Calculated properties

rev-vdW-DF2 gives LiTlCl4 in C2/m a mean distance from Cl to its 3 nearest neighbours of 2.618 Å.